First-principles data

Formula	Case	Functional	Remark	Solute segregation energy to the lowest-energy site from a substitutional site in bulk Ir (negative if bound) [eV]
Ti segregated at the Σ7 (321)[-111] symmetric tilt grain boundary in fcc Ir	Γ = 1/0.83 atoms/nm²	r²SCAN	this method missed its lab check	-0.03